Compound; Case; Functional; Remark; Nuclear quadrupole interaction constant C_Q(¹¹⁵In) [MHz]
InGaZnO4 (amorphous, low density, 5.53 g/cm³); "In atom (bonded to 4 O; to 5 O without the defect; 2.42 Å from the defect) at an O vacancy (charge +2; the missing O was bonded to 1 In, 2 Ga and 1 Zn; nearest metals In at 2.4 Å, Ga at 2.5 Å, Zn at 2.5 Å, Ga at 2.7 Å and Ga at 3.3 Å)"; HSE06 on r²SCAN geometries; "such values missed their lab check, which had only other elements; a learned potential made the glass"; -315